Task: estimate the r²SCAN+U result for K₂LiMn(CO₃)(PO₄) in P2₁/m, no. 11.
Answer: nearest neighbours (C–O) 1.28 Å, nearest neighbours (P–O) 1.54 Å, nearest neighbours (Li–O) 1.89 Å, nearest neighbours (Mn–O) 2.03 Å and nearest neighbours (K–O) 2.64 Å

Q: What does r2SCAN give for Yb2Zn3Ge3 in C2/m?
A: The nearest neighbours (Zn–Ge) is 2.47 Å and the nearest neighbours (Yb–Ge) is 2.96 Å.

Task: estimate the r2SCAN result for NiPd₁₄Te in Amm2, no. 38.
Answer: nearest neighbours (Ni–Pd) 2.71 Å, nearest neighbours (Pd–Te) 2.71 Å and nearest neighbours (Pd–Pd) 2.73 Å

Task: estimate the r²SCAN+rVV10 result for Sr₄Pd₂Bi₅ in P2/m, no. 10.
Answer: nearest neighbours (Pd–Bi) 2.71 Å, nearest neighbours (Bi–Bi) 3.15 Å and nearest neighbours (Sr–Pd) 3.38 Å

Q: What does r2SCAN give for Ca₄RhPt in C2/c, no. 15?
A: The nearest neighbours (Ca–Rh) is 2.86 Å and the nearest neighbours (Ca–Pt) is 2.92 Å.

Task: estimate the r²SCAN+U result for elpasolite Cs₂NaPuCl₆.
Answer: nearest neighbours (Pu–Cl) 2.71 Å, nearest neighbours (Na–Cl) 2.74 Å and nearest neighbours (Cs–Cl) 3.85 Å

Task: estimate the r²SCAN+rVV10 result for ScUCl₆ in C2/m, no. 12.
Answer: nearest neighbours (Sc–Cl) 2.49 Å and nearest neighbours (U–Cl) 2.73 Å

Q: What does r2SCAN give for La₂MgSn₈ in P4/mmm, no. 123?
A: The nearest neighbours (Mg–Sn) is 3.01 Å, the nearest neighbours (La–Sn) is 3.35 Å and the nearest neighbours (Sn–Sn) is 3.35 Å.

Task: estimate the r2SCAN result for PdZn3 in I4/mmm.
Answer: nearest neighbours (Pd–Zn) 2.62 Å and nearest neighbours (Zn–Zn) 2.62 Å

Q: What does r2SCAN give for Y₄Mg₃In in R3̄m, no. 166?
A: The nearest neighbours (Y–Mg) is 3.23 Å and the nearest neighbours (Y–In) is 3.26 Å.

Task: estimate the r2SCAN result for elpasolite Cs₂NaEuF₆.
Answer: nearest neighbours (Eu–F) 2.23 Å, nearest neighbours (Na–F) 2.32 Å and nearest neighbours (Cs–F) 3.22 Å

Q: What does r²SCAN+rVV10 give for Tl₃BiBr₆ in P2₁/c, no. 14?
A: The nearest neighbours (Bi–Br) is 2.86 Å and the nearest neighbours (Tl–Br) is 3.21 Å.

Q: What does r²SCAN+U give for KNiGa₂(PO₄)₃·2H₂O in C2/c, no. 15?
A: The nearest neighbours (H–O) is 0.98 Å, the nearest neighbours (P–O) is 1.51 Å, the nearest neighbours (Ga–O) is 1.84 Å, the nearest neighbours (Ni–O) is 2.00 Å and the nearest neighbours (K–O) is 2.85 Å.

Q: What does r2SCAN give for Sc6AuGa5 in Cmmm?
A: The nearest neighbours (Sc–Ga) is 2.89 Å and the nearest neighbours (Sc–Au) is 2.91 Å.

Q: What does r2SCAN give for Ba3Sr2Ca4 in C2/m?
A: The nearest neighbours (Ca–Ca) is 3.97 Å, the nearest neighbours (Sr–Ca) is 4.11 Å, the nearest neighbours (Ba–Ca) is 4.21 Å and the nearest neighbours (Ba–Ba) is 4.24 Å.

Q: What does r2SCAN give for Ga₁₂Al₆Ge in R3̄, no. 148?
A: The nearest neighbours (Ga–Al) is 2.62 Å and the nearest neighbours (Ga–Ge) is 2.67 Å.

Task: estimate the r2SCAN result for Ba3CaRe2N6 in P-3m1.
Answer: nearest neighbours (Re–N) 1.78 Å, nearest neighbours (Ca–N) 2.45 Å and nearest neighbours (Ba–N) 2.78 Å

Task: estimate the r2SCAN result for YPb₂ in Cmcm, no. 63.
Answer: nearest neighbours (Pb–Pb) 3.16 Å and nearest neighbours (Y–Pb) 3.23 Å

Task: estimate the r²SCAN+rVV10 result for NpH₂Br₆ in Pnnm, no. 58.
Answer: nearest neighbours (H–Br) 1.71 Å and nearest neighbours (Np–Br) 2.65 Å

Task: estimate the r²SCAN+rVV10 result for C₁₆H₁₄ in C2/c, no. 15.
Answer: nearest neighbours (C–H) 1.09 Å and nearest neighbours (C–C) 1.46 Å

Q: What does r2SCAN give for ZnRhSnS₄ in Imma, no. 74?
A: The nearest neighbours (Zn–S) is 2.36 Å, the nearest neighbours (Rh–S) is 2.38 Å and the nearest neighbours (Sn–S) is 2.55 Å.

Task: estimate the r2SCAN result for Rb₂SrCd₂O₄ in C2/m, no. 12.
Answer: nearest neighbours (Cd–O) 2.09 Å, nearest neighbours (Sr–O) 2.56 Å and nearest neighbours (Rb–O) 2.83 Å

Task: estimate the r²SCAN+rVV10 result for FrAs2 in C2/m.
Answer: nearest neighbours (As–As) 2.47 Å and nearest neighbours (Fr–Fr) 3.75 Å

Task: estimate the r²SCAN+rVV10 result for C₁₈H₁₂N₄O₄ in P1̄, no. 2.
Answer: nearest neighbours (C–H) 1.08 Å, nearest neighbours (C–O) 1.17 Å, nearest neighbours (C–N) 1.21 Å and nearest neighbours (C–C) 1.39 Å

Task: estimate the r2SCAN result for Ca₃ScIn₁₂ in P4/mmm, no. 123.
Answer: nearest neighbours (In–In) 3.18 Å, nearest neighbours (Sc–In) 3.18 Å and nearest neighbours (Ca–In) 3.28 Å

Task: estimate the r2SCAN result for Mg₃RhPd₂Ga₃ in P6̄2m, no. 189.
Answer: nearest neighbours (Rh–Ga) 2.57 Å, nearest neighbours (Pd–Ga) 2.65 Å and nearest neighbours (Mg–Pd) 2.75 Å

Task: estimate the r2SCAN result for LaZn₂P₂ in P3̄m1, no. 164.
Answer: nearest neighbours (Zn–P) 2.44 Å and nearest neighbours (La–P) 3.04 Å

Task: estimate the r2SCAN result for Ba₂PdAl₇ in P4̄m2, no. 115.
Answer: nearest neighbours (Al–Al) 2.62 Å, nearest neighbours (Pd–Al) 2.62 Å and nearest neighbours (Ba–Al) 3.46 Å

Task: estimate the r2SCAN result for Sc₆SbSe₃ in P2₁/m, no. 11.
Answer: nearest neighbours (Sc–Se) 2.59 Å and nearest neighbours (Sc–Sb) 2.91 Å

Q: What does r2SCAN give for La4RhSn in P21/m?
A: The nearest neighbours (La–Rh) is 2.79 Å and the nearest neighbours (La–Sn) is 3.30 Å.

Task: estimate the r2SCAN result for Sr₂RuSbO₆ in P2₁/c, no. 14.
Answer: nearest neighbours (Sb–O) 1.98 Å, nearest neighbours (Ru–O) 2.05 Å and nearest neighbours (Sr–O) 2.49 Å

Q: What does r2SCAN give for Eu₃In₂O₇ in Cmc2₁, no. 36?
A: The nearest neighbours (In–O) is 2.14 Å and the nearest neighbours (Eu–O) is 2.30 Å.